Calculations on an Ir atom occupying a Ti lattice site (IrTi) in rutile O2Ti (charge +2, spin 3/2, about D2h symmetry, nucleus: Ir with 6 O at 1.89 to 1.94 Å, part of the defect and with the most spin) with HSE06 hybrid DFT (remark: transition-metal guests' couplings missed their lab check; much of the isotropic part may be the PAW potential's error; the PAW potential made test molecules' isotropic parts too large; the orbital term is left out, and may be large; the isotropic part lacks core polarization; in a test radical the isotropic part was over 25% off the all-electron value) yield an isotropic hyperfine constant a_iso of iridium-193 of -72.6 MHz.